{"compound": "orthorhombic Na(H2)(SH)", "space_group": "#26", "method": "r2SCAN+rVV10", "first-neighbor distance r(H–H) [Å]": 0.75, "H–S nearest-neighbor distance [Å]": 1.35, "Na–S nearest-neighbor distance [Å]": 2.84}
{"compound": "monoclinic K2HgSe2", "space_group": "#12", "method": "r2SCAN+rVV10", "Hg–Se nearest-neighbor distance [Å]": 2.42, "K–Se nearest-neighbor distance [Å]": 3.29}
{"compound": "monoclinic Sc12C5N", "space_group": "#12", "method": "r²SCAN", "Sc–N nearest-neighbor distance [Å]": 2.26, "Sc–C nearest-neighbor distance [Å]": 2.27}
{"compound": "Ba2RhCuSb2", "space_group": "P-6m2", "method": "r2SCAN+rVV10", "Cu–Sb nearest-neighbor distance [Å]": 2.60, "Rh–Sb nearest-neighbor distance [Å]": 2.60, "Ba–Rh nearest-neighbor distance [Å]": 3.57}
{"compound": "tetragonal NaLi2PSe4", "space_group": "#121", "method": "r²SCAN", "P–Se nearest-neighbor distance [Å]": 2.21, "Li–Se nearest-neighbor distance [Å]": 2.56, "Na–Se nearest-neighbor distance [Å]": 3.12}
{"compound": "rhombohedral AlTe", "space_group": "#166", "method": "r2SCAN+rVV10", "first-neighbor distance r(Al–Al) [Å]": 2.55, "Al–Te nearest-neighbor distance [Å]": 2.68}
{"compound": "orthorhombic La3Pd2Al9", "space_group": "#71", "method": "r²SCAN", "Pd–Al nearest-neighbor distance [Å]": 2.56, "first-neighbor distance r(Al–Al) [Å]": 2.68, "La–Al nearest-neighbor distance [Å]": 3.22}
{"compound": "Rh3Zn8", "space_group": "C2/m", "method": "r²SCAN", "Rh–Zn nearest-neighbor distance [Å]": 2.57, "first-neighbor distance r(Zn–Zn) [Å]": 2.60}